HSEsol gives Ti₅SiN₈ (space group I4̄) (uniaxially strained by +2% along [100]) a theoretical band gap of 2.1 eV.
MACE-MPA-0 (machine-learned potential) gives MoFePt2 (space group Pmmm) a Voigt–Reuss–Hill shear modulus of 119.6 GPa, a VRH-averaged elastic modulus E of 310.1 GPa, a Hill-averaged Poisson ratio of 0.296, a polycrystalline longitudinal sound velocity of 5.202 km/s, a vt (polycrystal) of 2.801 km/s and a Debye temperature derived from elastic moduli of 379.6 K.